Simulation summary

Within DFT-PBEsol, the (100) surface of ZrOSe (space group P4/nmm) (9.1 Å film) is found to have a surface energy σ of 1.06 J m-2.

the IrPt(010) surface (space group Pmmn, no. 59) (slab thickness = 5.8 Å) was studied in DFT-PBEsol, where its surface energy σ equals 2.79 J m-2.

the Ga5P2As3(100) surface (space group Imm2, no. 44) (slab thickness = 3.9 Å) was studied in DFT-PBEsol, where its surface energy σ equals 0.61 J m-2.

Within DFT (r2SCAN), the wurtzite InP(11-20) surface (space group P6_3mc, no. 186) (slab thickness = 10.4 Å) is found to have a surface energy σ of 0.65 J m-2. In experiments on InP (F-43m), the surface energy is 0.86 J/m² ((110) face, fracture surface energy).

the NaSn2As2(11-20) surface (space group R-3m, no. 166) (slab thickness = 6.1 Å) was studied in DFT (r2SCAN) (remark: doubtful: it includes the strain energy of another functional's geometry), where its surface energy σ equals 0.66 J m-2.

The (001) surface of Au (space group Fm-3m) (6.1 Å film) was studied in DFT-PBEsol, where its surface energy σ equals 1.20 J m-2. Experiment gives Au (Fm-3m) a mean surface energy of 1.4 J/m² (solid-vapor).

Within DFT-PBEsol, the In3GaTe4(010) surface (space group P-1, no. 2) (slab thickness = 7.0 Å) is found to have a surface energy σ of 0.50 J m-2.

the MgTe3(100) surface (space group P-42_1m, no. 113) (slab thickness = 7.8 Å) was studied in DFT-PBEsol (remark: doubtful: the cells may differ in a second way, such as a distortion that only some of them made, so their differences needn't come from the stated change), where its surface energy σ equals -0.02 J m-2.

the fcc Cu(110) surface (slab thickness = 7.5 Å) was studied in r2SCAN+rVV10, where its surface energy σ equals 2.14 J m-2. As measured, Cu (Fm-3m) has a mean surface energy of 1.65 J/m² (solid-vapor).

the B33 ZrNi(001) surface (slab thickness = 8.1 Å) was studied in SCAN (remark: doubtful: it includes the strain energy of another functional's geometry), where its surface energy σ equals 2.11 J m-2.

The (11-20) surface of Cd2SSe (space group P3m1) (4.2 Å film) was studied in PBE+D3(BJ) (remark: doubtful: it includes the strain energy of another functional's geometry), where its surface energy σ equals 0.50 J m-2.

Within DFT-PBEsol, the Cd4HgSSe4(11-20) surface (space group R3m, no. 160) (slab thickness = 6.4 Å) is found to have a surface energy σ of 0.34 J m-2.

Within PBE+D4, the (001) surface of AlCu (space group Pmmn) (5.2 Å film) (remark: doubtful: it includes the strain energy of another functional's geometry) is found to have a surface energy σ of 1.69 J m-2.

the In2PAs(11-20) surface (space group P3m1, no. 156) (slab thickness = 6.3 Å) was studied in DFT-PBEsol, where its surface energy σ equals 0.57 J m-2.

the GeSiO4(110) surface (space group C222_1, no. 20) (slab thickness = 10.2 Å) was studied in MACE-MPA-0 (machine-learned potential) (remark: doubtful: a label or description may not fit the structure that was computed), where its surface energy σ equals 1.06 J m-2.

Within optB86b-vdW, the CaGeSi(11-20) surface (space group R3m, no. 160) (slab thickness = 11.8 Å) (remark: doubtful: it includes the strain energy of another functional's geometry) is found to have a surface energy σ of 1.07 J m-2.